{"compound": "ordered Ga₀.₅In₀.₅Sb", "space_group": "P3m1", "method": "PET-OMat-S (machine-learned potential)", "volume [Å³/atom]": 33.4}
{"compound": "CuPb3Se2Te2", "space_group": "Pm", "method": "SevenNet-0 (machine-learned potential)", "bulk modulus [GPa]": 36}
{"compound": "GaScCu₂O₄", "space_group": "P3̄m1", "method": "PBE0", "calculated band gap [eV]": 2.63}
{"compound": "HfGeO₄", "space_group": "Cmmm", "system": "+3.6% shear strain between [001] and [100]", "method": "BLYP", "lowest optical phonon at the zone centre (negative if imaginary) [cm⁻¹]": 135.8}
{"compound": "Sc₂PbB₂O₇", "space_group": "R32", "system": "+1% uniaxial strain along [0001]", "method": "DFT (r2SCAN)", "volume [Å³/atom]": 16.9}
{"compound": "ordered BaZrSe₁.₅Te₁.₅", "space_group": "Amm2", "method": "DFT-PBEsol", "density of states within about 0.2 eV of the Fermi level [states/eV per atom]": 0.236}
{"compound": "Y2OTe2", "space_group": "P-6m2", "method": "MACE-MPA-0 (machine-learned potential)", "lowest optical phonon at the zone centre (negative if imaginary) [cm⁻¹]": 13.32}
{"compound": "rock salt ScS", "system": "+2% biaxial strain in the (001) plane", "method": "MACE-MPA-0 (machine-learned potential)", "remark": "without LO-TO splitting", "highest zone-center phonon frequency [cm-1]": 292}
{"compound": "Fe", "space_group": "Fm3̄m", "method": "CHGNet 0.3.0 (machine-learned potential)", "elastic constant C11 [GPa]": 31.09, "elastic constant C12 [GPa]": 52.62, "elastic constant C44 [GPa]": 67.38}
{"compound": "Pb₂KO₆I", "space_group": "Fm3̄m", "method": "MACE-MPA-0 (machine-learned potential)", "lowest optical phonon at the zone centre (negative if imaginary) [cm⁻¹]": -227.8}
{"compound": "RuNiGe4", "space_group": "R-3m", "system": "-1% uniaxial strain along [11-20]", "method": "DFT-PBEsol", "lattice constant c [Å]": 20.21, "density [g/cm³]": 7.835, "mean distance to the nearest neighbour [Å]": 2.465, "shortest distance from Ni to its first shell of neighbours [Å]": 2.446, "longest distance from Ni to its first shell of neighbours [Å]": 2.485, "mean transverse strain [%]": 0.409}
{"compound": "ZrSSe", "system": "sheet", "method": "DFT (LDA)", "hole mass (harmonic mean over directions) [m_e]": 0.180}